Calculations on CoFe5Rh2 [I4/mmm] ((001)-plane biaxial strain: -2.25%, cell clamped out of plane) with rMS-RPBEl yield a net moment of 2.27 μB per atom. Calculations on Ni5Pu [P6/mmm] with DFT-PBEsol (remark: doubtful) yield a net moment of 0.51 μB per atom. With r2SCAN+SOC, we obtain for AgCsSe3U [Cmcm] a net moment of 0.32 μB per atom. With DFT (r2SCAN), we obtain for Cl6TiY [Fm-3m] a net moment of 0.12 μB per atom. With HSE12, we obtain for Li2InNiF8 [Cmmm] (at 6 GPa) a net moment of 0.08 μB per atom. Calculations on GaMnNiPd [I-4m2] with SCAN yield a net moment of 1.08 μB per atom. With DFT-PBEsol, we obtain for CoFe3Zr2 [P63/mmc] a net moment of 0.77 μB per atom. With hybrid DFT (HSE06), we obtain for MgMoF6 [P-31c] a net moment of 0.25 μB per atom.